First-principles data

At the r²SCAN level, an Y atom inserted into amorphous Ir45Ta55 (largest interstitial voids as initial sites, relaxed, arithmetic mean over sites) (remark: a learned potential made the glass) shows an atoms-in-molecules (AIM) charge on Y in its relaxed site of 1.57 e, a volume of the Bader basin of Y at its resting site of 13.8 Å3, a magnetic moment of Y at rest of 0 Bohr magnetons and a nearest-neighbour distance from Y at its equilibrium position of 2.77 Å.

At the r²SCAN level, Y on Pd's site in Pd2Si (space group P-62m) (the lowest of the inequivalent sites) shows a net Bader charge of yttrium of 1.74 e, a local magnetic moment on Y of 0 Bohr magnetons, a trace of the relaxation volume tensor of 11.8 Å3, a shortest Y-Pd interatomic distance of 2.81 Å and a shortest Y-Si interatomic distance of 2.92 Å.

According to r²SCAN, a substitutional yttrium impurity in gold (space group Fm-3m) has a net Bader charge of yttrium of 1.84 e, a local magnetic moment on Y of 0 Bohr magnetons, a trace of the relaxation volume tensor of 8.6 Å3 and a shortest Y-Au interatomic distance of 2.96 Å.

At the r²SCAN level, vacancy-assisted yttrium migration in tantalum (space group Im-3m) (substitutional on the Ta site, paired with V_Ta) shows a QTAIM charge of Y in the ground-state configuration of 1.14 e, an Y magnetic moment in the lowest-energy configuration of 0 Bohr magnetons, a relaxation volume in the lowest-energy state of -0.2 Å3 and a shortest Y-Ta distance in the lowest-energy state of 2.87 Å.